{"compound": "YInSn", "space_group": "P3m1", "system": "(112̄0) facet, 9.1 Å film", "method": "r2SCAN", "work function φ [eV]": 3.80}
{"compound": "TiCuGeSi", "space_group": "P4/nmm", "system": "(100) facet, 3.6 Å film", "method": "PBEsol", "work function φ [eV]": 4.11}